Computed values

cubic Ag (Fm-3m, no. 225), free-standing [111] nanowire (d = 0.98 nm), temperature 300 K, axial current flow, 31 atoms in the 1D unit cell by r2SCAN (remark: not checked against measurements) → ballistic conductance at E − E_F = -0.2 eV 3.86 G₀, ballistic conductance at E − E_F = -0.1 eV 6.03 G₀, ballistic conductance at E − E_F = +0.1 eV 4.98 G₀, ballistic conductance at E − E_F = +0.2 eV 5.09 G₀